revPBE gives δ-HfN (001) (film thickness 6.8 Å) (remark: doubtful: it includes the strain energy of another functional's geometry) a surface energy per unit area of 1.36 J/m². SevenNet-0 (machine-learned potential) gives intermetallic CuAl3 (110) [P4/mmm] (film thickness 3.9 Å) a surface energy per unit area of 0.89 J/m². PBE predicts that the (001) surface of WIrO4 [P21/c] (7.8 Å film) has a surface energy per unit area of 1.09 J/m². PBEsol predicts that the (110) surface of MnFePdSi [F-43m] (8.2 Å film) has a surface energy per unit area of 1.91 J/m². LDA predicts that SnPbSTe (11-20) [R3m] (film thickness 11.0 Å) (remark: doubtful: it includes the strain energy of another functional's geometry) has a surface energy per unit area of 0.46 J/m². PBE predicts that the (100) surface of Pb4SnSe5 [I4/mmm] (8.8 Å film) has a surface energy per unit area of 0.24 J/m². PET-OMAD-S (machine-learned potential) gives the (100) surface plane of hafnium zirconium nitride (HfZrN2) [Pmmn] (film thickness 4.7 Å) a surface energy per unit area of 2.55 J/m². PBE predicts that the (10-10) surface of TiSe [P63/mmc] (11.6 Å film) (remark: doubtful: it includes the strain energy of another functional's geometry) has a surface energy per unit area of 0.82 J/m².